Computed values

| Formula | Space group | Case | Method | Remark | Result |
|---|---|---|---|---|---|
| TaN | P-62m | interstitial B, another low site, B takes a site of N and pushes that atom out, B next to 5 Ta and 1 N, host N displaced off the lattice sites, 0.06 Å from the nearest ideal N site | DFT (r2SCAN) | rough, from a coarse k-mesh | V_rel 9.7 Å^3 |
| WS2 (2H polytype, P63/mmc) containing 7.7×10²⁰ F atoms per cm³ on 2.08% of its S lattice sites | - | bulk layered crystal, periodic neutral dopants, undoped r2SCAN+rVV10 lattice, site symmetry m, no SOC | LAK on r2SCAN+rVV10 geometries | not checked against measurements; another form is close in energy, and other methods may prefer it; other states lie between the host-like edges | theoretical doping-induced band gap change between the host-like band edges 0.004 eV |
| the aqueous cleavage of the Hf-O bond of Hf(OH)3-OY(OH)2(H2O) (a cluster model of doped or mixed HfO2) by water | - | 3 further explicit waters, in pure water, hydrolysis | ωB97M-V/SMD//B3LYP-D4 | this method missed its lab check; includes the metal's uptake of water; the metal may hold too few waters; forms with a further bridge, which can be much lower, were left out | ΔE_elec(TS, Hf–O cleavage) vs. separated reactants -118.5 kJ/mol; electronic energy ΔE of the product complex referenced to the free reactants -122.5 kJ/mol |
| bare (111)-oriented aluminum surface | - | ordered monolayer of the phosphonic acid C10H6F17O3P (R-PO(OH)2 → RPO3* + H2, R = 1H,1H,2H,2H-perfluorodecyl), 1-molecule cell, 3.63 molecules/nm² | rev-vdW-DF2 | this kind of calculation missed its lab check; such changes were mostly too negative; a thicker slab binds a little more weakly | ΔΦ 0.93 eV |
| amorphous multicomponent oxide with In, Ga and Zn cations in a mole ratio of 1:2:1 | - | O atom (bonded to 1 In and 2 Ga at 1.85 to 2.35 Å), pristine structure from quench run 5 | DFT (r2SCAN) | such values missed their lab check; a learned potential made the glass | nuclear quadrupole coupling constant C_Q of ¹⁷O 5.94 MHz; EFG tensor asymmetry 0.59 |
| amorphous In-Ga-Zn oxide (In:Ga:Zn = 1:3:6) | - | Ga atom (neighbours O at 1.86, 1.90, 1.91 and 2.17 Å; nearest metal Zn at 2.82 Å; 1.83 Å from the defect) at an O vacancy with one H 2.4 Å away (charge 0; as H on metal; the missing O was bonded to 1 Ga and 2 Zn; the metals nearest to the vacant site are Zn at 1.6 Å, Ga at 1.8 Å, Ga at 2.7 Å, Zn at 2.9 Å and Zn at 3.4 Å) | DFT (r2SCAN) | not checked against measurements; a learned potential made the glass; this method's Ga and In couplings were 30 to 70% too small in two measured radicals; the isotropic part lacks core polarization; this form is never the stable one in HSE06 | Ga-69 isotropic HFCC 1045 MHz; principal value of A(⁶⁹Ga) with the smallest magnitude 1006 MHz; principal ⁶⁹Ga HFCC (middle in magnitude) 1008 MHz; ⁶⁹Ga hyperfine coupling Azz (largest-magnitude principal value) 1122 MHz |
| amorphous Ga-Zn-O with Ga:Zn = 2:1 | - | O atom (bonded to 2 Ga and 1 Zn; 2.76 Å from the defect) (the lower in coupling of 2 such) at an O vacancy holding one H (charge -1; as H on metal; the missing O was bonded to 2 Ga and 1 Zn; nearest metals Zn at 1.8 Å, Ga at 1.8 Å, Ga at 2.4 Å, Ga at 3.0 Å and Ga at 3.2 Å) | HSE06 on r2SCAN geometries | such values missed their lab check; a learned potential made the glass; it may ionize in a larger cell; metals trap two of the electrons | nuclear quadrupole coupling constant C_Q of ¹⁷O 4.38 MHz |
| OH-terminated anatase TiO2(001) (4.7 terminal OH nm⁻²) | - | O atom (bonded to C, and to Ti of the surface) of intact adsorbed MeCHO, surface coverage 0.78 nm⁻² | r2SCAN ΔSCF on r2SCAN+rVV10 geometries | not checked against measurements; the real surface's full reconstruction is left out; at best metastable, as a reacted form is lower; less sure, as electrons probably drifted into a level that the hole pulls down | core-level O 1s binding-energy shift (relative to O bonded to C in gaseous MeCHO) -0.10 eV; final-state (screening) part of the O 1s shift (relative to O bonded to C in gaseous MeCHO) -1.89 eV |
| amorphous multicomponent oxide with In, Ga and Zn cations in a mole ratio of 2:3:1 | - | Ga atom (with a share of the trapped electrons; neighbours O at 1.90, 1.94 and 1.96 Å; nearest metal In at 2.65 Å; 4.07 Å from the defect) at interstitial H (charge -1; as a hydroxyl; nearest metals Ga at 2.3 Å, Ga at 2.4 Å, In at 2.7 Å, In at 2.8 Å and In at 3.0 Å) | DFT (r2SCAN) | a learned potential made the glass; metals trap two of the electrons, and in HSE06 such forms are almost never as stable as charge +1; includes a lasting rearrangement of the glass | change in atomic-sphere s occupancy Δns (same atom, with the defect minus without) 0.10 |
| CH2CHCHC(ads) → CHCHCHC(ads) + H(ads) on NiSi(010) (Ni/Si termination, b < a < c) | - | - | harmonic transition-state theory on rev-vdW-DF2 | this method missed its lab check on barriers | log10 of the forward rate coefficient in s⁻¹ at 200 °C 5.1; log10 of the forward rate coefficient in s⁻¹ at 300 °C 6.5; log10 of the forward rate coefficient in s⁻¹ at 400 °C 7.5 |
| CH3 adsorbed on Ir(211) precovered with 1.6 (MeCp) per nm² | - | 1.82 nm² cell | rev-vdW-DF2 | this method missed its lab check on clean surfaces; the clean surface's cell may differ in width | change in adsorption energy relative to the clean surface (positive = weaker binding) 0.11 eV |
| sinoite (Si2N2O) | - | Mn substituting for Si, charge +1, spin 1, about C1 symmetry, nucleus: N with 1 Mn at 1.75 Å and 2 Si at 1.75 to 1.77 Å, 1.75 Å from the atom with the most spin | PBEsol on HSE06 geometries | - | a_iso(¹⁴N) -3.03 MHz; axial part b of the ¹⁴N hyperfine interaction (A∥ = a_iso + 2b) -1.11 MHz; e²Qq/h (¹⁴N) 1.18 MHz; spin density integrated over the atom's Voronoi cell 0.044 electrons |